Computed values

r²SCAN+rVV10 run on single Cu adatom on freestanding graphene with a divacancy passivated by 4 H atoms, one per edge atom, adsorbed state, relaxed (remark: this method missed its lab check) finished: vertical distance from the sheet midplane = 2.28 Å
RPBE run on Σ3 (111)[1-10] symmetric tilt grain boundary in bcc W (remark: not checked against measurements) finished: work of separation = 4.44 J/m^2
optB86b-vdW on r²SCAN geometries run on MoC (P-6m2), Co migration by the vacancy mechanism, on Mo's site, paired with a vacancy of Mo, rich limits set by the pure elements or spontaneous vacancies, ignoring other compounds (remark: the same calculation in r2SCAN missed its lab check; diffusion in real samples may be far faster) finished: diffusion activation energy at the equilibrium vacancy concentration under Mo-rich conditions = 8.74 eV, diffusion activation energy at the equilibrium vacancy concentration under C-rich conditions = 8.29 eV
harmonic transition-state theory on RPBE//rev-vdW-DF2 run on the reaction SiBrCl3* → SiCl3* + Br* on Si-terminated C49-TiSi2(021) (axes a < c < b) (remark: the saddle is mainly another motion than the bond's breaking; the reactant is unbound in this method, so this means little) finished: log₁₀ of the forward rate constant k_f (s⁻¹) at 200 °C = 2.2, log₁₀ of the forward rate constant k_f (s⁻¹) at 300 °C = 4.0, log₁₀ of the forward rate constant k_f (s⁻¹) at 400 °C = 5.3
HSE06 (partly with r²SCAN force constants) + T-matrix and Boltzmann transport run on indium phosphide (InP), Cl_P, q = +2, defect density 1×10²⁰ cm⁻³, without phonon-carrier scattering (remark: the same calculation in r2SCAN missed its lab check on dopants that give free carriers; the defect's scattering is probably a little low) finished: drop in κ_lat at T = 300 K = 71 %, increase in inverse thermal conductivity at 300 K = 35 m K/kW
r²SCAN with spin–orbit coupling run on o-zirconium ruthenium phosphide, r²SCAN meta-GGA geometry, axes labelled c, a, b from longest to shortest finished: specific Sharvin conductance, (111) plane = 0.419 ×10¹⁵ S/m²
r²SCAN + transition-state theory with a kT/h prefactor run on regular Hf–O bond near the interface between amorphous InGaZn₄O₇ and amorphous HfO₂ on top of it, 1.7 Å into the amorphous HfO2 from interface 2, total charge 0, reaction: Hf-O + H2 → Hf-H + H-O (remark: one path at one site in one model; not checked against measurements) finished: order of magnitude, log10(k/s⁻¹), of the forward rate with zero-point vibrational energy correction at 125 °C = 9.9, order of magnitude, log10(k/s⁻¹), of the forward rate with zero-point vibrational energy correction at 400 °C = 11.3, log10 of the reverse-reaction rate per second with zero-point vibrational energy correction, 125 °C = 7.1, log10 of the reverse-reaction rate per second with zero-point vibrational energy correction, 400 °C = 9.7
rev-vdW-DF2 run on splitting of chemisorbed or physisorbed AlH(CH₃)I into AlHI* + CH₃* on aluminum-terminated θ-CuAl₂(001) finished: r(Al···C) of the scissile bond in the transition structure = 2.71 Å, abs(ν_imag) at the TS, rigid slab = 70 cm^-1, net Bader charge of the adsorbate at the transition state = -0.73 e, ΔZPE‡ (forward) = -0.01 eV
r²SCAN+rVV10 run on wurtzite-type Al₀.₇₅Sc₀.₂₅N doped with zinc on 8.33% of the cation sites and oxygen on 8.33% of the anion sites, 0 GPa, Al₃₂Sc₁₂Zn₄N₄₄O₄ quasirandom supercell, single configuration finished: effective coordination of Al atoms = 4.0, mean bond length at Al sites = 1.896 Å, effective coordination of Zn atoms = 3.8, mean bond length at Zn sites = 2.022 Å, effective coordination of Sc atoms = 4.0, mean bond length at Sc sites = 2.067 Å
LAK with a full core hole on r²SCAN geometries run on In-Ga-Zn oxide (amorphous, 5:1:6 metal atomic ratio), O atom (neighbours Zn at 2.02 Å (which has 4 O), In at 2.14 Å (5 O), Zn at 2.24 Å (5 O), In at 2.36 Å (6 O)), quenched, defect-free, sample ID 4, 1 eV broadening applied, energy calibrant: measured ZnO peak (remark: not checked against measurements; a learned potential made the glass) finished: cross-section at the top of the only O K-edge NEXAFS peak = 0.87 Mb
ωB97M-V//PBE0-D3(BJ) run on gaseous Cu(MeCp)2 finished: electronic ground-state spin multiplicity = 2
r²SCAN+rVV10 run on amorphous SiO2 with 4.1 F per nm², top Si atom (originally bonded to 3 O and 1 F), 1.45 nm² cell (remark: one patch of a glass that a learned potential made) finished: Bader net atomic charge (NAC) of Si = 3.37 e, shortest Si–surface bond length = 1.61 Å
r2SCAN run on F on O's site in amorphous In-Ga oxide (In:Ga = 1:5), at an O site originally bonded to Ga at 1.85 Å, Ga at 1.85 Å, Ga at 1.89 Å, Fermi level at the conduction band minimum, against ½F2 and ½O2 (remark: a learned potential made the glass; not checked against measurements; one site in one model) finished: formation energy at charge +1 = -0.13 eV
ωB97M-V//ωB97X-D3(BJ) run on the gas-phase ligand exchange CuCl + BH3 → CuH + BH2Cl (remark: not checked against measurements) finished: Δ_rH(298 K) = 21.5 kJ/mol, reaction Gibbs energy Δ_rG at 100 °C and 1 bar = 19.6 kJ/mol, reaction Gibbs energy Δ_rG at 200 °C and 1 bar = 19.1 kJ/mol, reaction Gibbs energy Δ_rG at 300 °C and 1 bar = 18.6 kJ/mol, reaction Gibbs energy Δ_rG at 400 °C and 1 bar = 18.1 kJ/mol
r²SCAN-D4//ωB97X-D3(BJ) run on gas-phase dissociative electron attachment e⁻ + SnCl(OEt) → SnCl + OEt⁻ (remark: not checked against measurements) finished: minimum energy thermochemically required for the reaction at 0 K = 1.80 eV
LAK on r²SCAN geometries run on amorphous In-Ga-Zn oxide (In:Ga:Zn = 2:1:2), Ga atom (bonded to 5 O; 3.02 Å from the defect) at interstitial H (charge +1; as a hydroxyl; nearest metals In at 2.5 Å, Ga at 2.7 Å, In at 2.7 Å, In at 2.9 Å and Ga at 2.9 Å) (remark: such values missed their lab check; a learned potential made the glass) finished: nuclear quadrupole coupling constant C_Q of ⁷¹Ga = -16.2 MHz
HSE06 at r²SCAN's lattice run on InGaZnO4 (P2/m), Mg on Zn's site next to Si on Ga's site, Ga and Zn ordered in rows, charge +1, C1 symmetry, local vibrational mode: the 3rd highest of 4, mostly of atoms other than the defect's Si (remark: its lab check passed, but had no case like this) finished: vibrational frequency in the harmonic approximation = 816 cm^-1
PBEsol run on ZnO (wurtzite), Mg content 50% of all cation sites, adjacent basal planes filled in turn by Mg, unstrained Zn₂₄Mg₂₄O₄₈ supercell (remark: the same calculation in r2SCAN+rVV10 missed its lab check) finished: optical dielectric constant normal to the c-axis = 3.89, ε_∞ parallel to c = 3.78
RPBE//r²SCAN+rVV10 run on F-terminated wurtzite ZnO(101̄0) with 11.9 F/nm², reaction Zn* + 2 F* + 2 CH3SH(g) → Zn vacancy + Zn(SCH3)2(g) + 2 HF(g) at a top Zn atom (originally bonded to 4 F and 1 O), surface unit cell of 1.34 nm² (remark: r2SCAN+rVV10 missed its lab check on which materials etch; the surface is metastable, as it has a lower form) finished: total reaction energy per atom removed = 1.05 eV
HSE06 run on 4H-silicon carbide, Hᵢ–V_C center, 4H polytype, charge 0, spin 1/2, on the quasi-cubic site of C, about Cs symmetry, nucleus: Si with 4 C at 1.87 to 1.90 Å, 3.02 Å from the atom with the most spin, mean of 2 alike finished: atomic spin population (Voronoi partitioning) = 0.012 electrons, net s-electron spin within the atom's projector augmented-wave sphere = 0.002 electrons, p-orbital spin population in the atom's PAW sphere = 0.004 electrons, d contribution to the site's PAW-sphere spin magnetisation = 0.003 electrons
r²SCAN+rVV10 run on SrHfO₃ (perovskite, 8 f.u. cell, 1 Si in place of Hf), R3̄ phase, no external stress, a ≤ b ≤ c in pseudocubic notation (remark: this method missed its lab check) finished: soft phonon frequency for polarization along a = 79 cm^-1, soft TO mode frequency for E ∥ b = 79 cm^-1, soft-mode frequency (E ∥ c) = 79 cm^-1, ratio of the soft-mode dielectric strength to the ionic permittivity along a = 0.12, soft-mode share of the b-axis lattice permittivity = 0.12, fractional soft-mode contribution to ε_ion along c = 0.12
HSE06 run on monoclinic hafnia, Cu_Hf, net magnetization 1 μB (q = -2), 0 μB (q = -3) (remark: the host also self-traps holes; such barriers missed their lab check, and real ones can be far lower) finished: Marcus activation energy for hole capture by the defect in charge state -3 = 2.41 eV
ωB97M-V//ωB97X-D3(BJ) run on gaseous Mo(SiMe3)F4, name: tetrafluoro(trimethylsilyl)molybdenum (remark: not checked against measurements) finished: electron affinity E(optimized neutral) − E(optimized anion) = 2.95 eV
r2SCAN run on titanium (Ti) (P6₃/mmc, #194), F trapped at a vacancy, exposed to F₂ gas at 1 bar, equilibrium vacancy population, compound formation suppressed (remark: not checked against measurements; beyond the dilute limit, so only a formal value) finished: log10 of the fluorine solubility (atoms per host atom) at 100 °C = 27.0, log10 of the fluorine solubility (atoms per host atom) at 400 °C = 13.4, log10 of the fluorine solubility (atoms per host atom) at 800 °C = 7.2